{"formula": "substrate-free ultrathin HfO2 film (polar orthorhombic Pmn21 parent phase, (011) orientation, 5 cation layers)", "case": "indexed on a 3.4 × 5.1 × 3.8 Å cell, at +1.5% biaxial strain, bare", "xc": "r2SCAN+rVV10", "remark": "this method missed its lab check", "interlayer relaxation between cation layers 1 and 2 relative to the bulk (numbered from the positive polar surface) [%]": -3.9, "interlayer relaxation between cation layers 2 and 3 relative to the bulk (numbered from the positive polar surface) [%]": -2.9, "interlayer relaxation between cation layers 3 and 4 relative to the bulk (numbered from the positive polar surface) [%]": -2.9, "interlayer relaxation between cation layers 4 and 5 relative to the bulk (numbered from the positive polar surface) [%]": -3.9}